First-principles data

Calculations on Zn$_{0.1875}$Cd$_{0.4375}$Mg$_{0.375}$S/Hg$_{0.375}$Zn$_{0.3125}$Cd$_{0.3125}$S (substrate: ZnSe(001)) with HSE06 + SOC yield an electron barrier from the first layer into the second of -0.824 eV, a hole barrier from the first layer into the second of -0.597 eV, a calculated first layer's gap of 3.030 eV and a calculated second layer's gap of 1.609 eV.

Calculations on GdNbO$_4$ (010) on an InGaN$_2$ (010) [wurtzite (10-10)] substrate with r²SCAN+rVV10 yield a work of separation of 1.74 J/m², a shortest distance across of 2.14 Å and an interface dipole of 0.00 eV.